Calculated properties

compound	space group	theory	bulk modulus K [GPa]	experiment
strontium cobalt nitride (Sr₁₀Co₄N₉)	No. 85	DFT (r2SCAN)	55	-
lead cadmium vanadium oxide (PbCdV₂O₈)	No. 12	r2SCAN+U	68	-
Ga₂O₃ (gallium oxide)	No. 164	r2SCAN+rVV10	92	Ga2O3 (β, C2/m): bulk modulus 202 GPa
Ra-Pd compound Ra₃Pd₂	No. 194	DFT (r2SCAN)	14	-
MoBi₆O₉Cl₆	No. 7	r2SCAN+D4	46	-
lutetium magnesium oxide (Lu₂MgO₄)	No. 227	DFT (r2SCAN)	136	-
barium molybdenum oxide (Ba₃Mo₂O₇)	No. 139	DFT (r2SCAN)	133	-
Zr₁₆Pb₁₅PoO₄₈	No. 1	DFT (r2SCAN)	93	-